Simulation summary

According to r²SCAN+rVV10, a supported Ag_2 cluster on bare TiN(100) (lowest form found, unreacted with the surface) (remark: this method missed its lab check) has an energy released per atom when isolated adatoms aggregate into the cluster (positive if exothermic) of 0.20 eV, an E_detach (one atom to an isolated adatom) of 0.39 eV, an energy per atom above the bulk-metal reference of 1.40 eV and a binding energy per atom relative to free atoms (positive = bound) of 1.77 eV.
At the r²SCAN+rVV10 level, Au_2 on H-terminated Si(100)-(2×1), one H per dimer atom (lowest form found, including any reaction with the surface) (remark: this method missed its lab check; it reacts with the surface, and a lower structure may well be missing) shows an energy released per atom when isolated adatoms aggregate into the cluster (positive if exothermic) of 0.39 eV, an energy per atom above the bulk-metal reference of 1.04 eV and a binding energy per atom relative to free atoms (positive = bound) of 2.78 eV.
At the HSE06+D3(BJ)//r²SCAN+rVV10 level, a supported Ir4 cluster on CH3-modified SiO2(101) (α-cristobalite phase, Si-CH3 density 4.9 nm⁻²) (lowest form found, unreacted with the surface) (remark: the same calculation in r2SCAN+rVV10 missed its lab check; rests on an intact structure that is metastable against reacting with the surface) shows an energy released per atom when isolated adatoms aggregate into the cluster (positive if exothermic) of 2.74 eV, a binding energy per atom relative to free atoms (positive = bound) of 3.31 eV and a splitting energy into 2-atom + 2-atom adsorbed clusters of 3.99 eV.